When FeTc₂F₈ (space group P-1, no. 2) is calculated with r²SCAN+U, the formation energy is -2.36 eV/atom.

When Na₂PdF₅ (space group C2/m, no. 12) is calculated with r²SCAN, the distance to the next valence band of its spin is 0.97 eV.